First-principles data

When reconstructed hydroxylated tetragonal SrTiO3(001) with SrO termination, μ2-OH bridging two Sr plus lattice OH, after substitution of 5.0 OH/nm² by F (1.21 nm² supercell) is calculated with rev-vdW-DF2//r²SCAN+rVV10, the shift of the vacuum level from the unmodified surface, relative to the potential deep in the slab is 1.32 eV.
When the β-Si3N4(0001) surface with NH2 and NH densities of 6.0 and 6.0 per nm², after 0.7 HF per nm² were adsorbed (1.50 nm² supercell) is calculated with RPBE//r²SCAN+rVV10, the shift of the vacuum level from the unmodified surface, relative to the potential deep in the slab is 0.26 eV.
We ran r²SCAN+rVV10 on germanium (100) surface, initially bare with p(2×2) buckled dimers, with 12.5 × 10¹⁴ N atoms/cm² adsorbed (1.28 nm² supercell) (remark: a rebuilt layer, which a real surface needn't reach; this method missed its lab check on level shifts) and found that its shift of the vacuum level from the unmodified surface, relative to the potential deep in the slab is 0.05 eV.
When a-SiO2 (free OH termination) + 2.8 HF(ads)/nm² in a rearranged geometry (1.45 nm² supercell) is calculated with r²SCAN+rVV10 (remark: a rebuilt layer, which a real surface needn't reach; one patch of a glass that a learned potential made), the shift of the vacuum level from the unmodified surface, relative to the potential deep in the slab is 0.38 eV.
We ran r²SCAN+rVV10 on NH2/NH3-terminated AlN(0001) (3:1, one ligand on every top Al) after HCl adsorption at 2.0 nm⁻² (1.00 nm² supercell) (remark: a rebuilt layer, which a real surface needn't reach; the polar slab has an unscreened field) and found that its shift of the vacuum level from the unmodified surface, relative to the potential deep in the slab is 0.71 eV.
When a rearranged form of bare monoclinic ZrO2(001), after adsorbing 5.6 HF per nm² (1.07 nm² cell) is calculated with r²SCAN+rVV10 (remark: a rebuilt layer, which a real surface needn't reach), the shift of the vacuum level from the unmodified surface, relative to the potential deep in the slab is -0.65 eV.
When initially bare GaN(10-10), after adsorbing 6.1 Cl per nm² (0.99 nm² cell) is calculated with r²SCAN+rVV10 (remark: a rebuilt layer, which a real surface needn't reach), the shift of the vacuum level from the unmodified surface, relative to the potential deep in the slab is 1.23 eV.